Simulation summary

According to LDA, rhombohedral TlTaF$_{6}$ (R-3m) has an average volume per atom of 14.9 Å^3/atom.

At the r2SCAN level, tetragonal Ca$_{2}$RuN$_{2}$ (I4/mmm) shows a resistivity ρ at 300 K of 31.7 uOhm cm.

According to PET-MAD-S 1.6 (machine-learned potential), trigonal PbGe$_{7}$ (P3m1) has a bulk elastic modulus of 54 GPa.

At the HSE06 level, monoclinic PbCd$_{2}$ZnSe$_{4}$ (Pm) (+2.4% equibiaxial strain in (001), other strain components zero) (remark: without LO-TO splitting) shows a maximum zone-center phonon frequency (no LO-TO splitting) of 197 1/cm.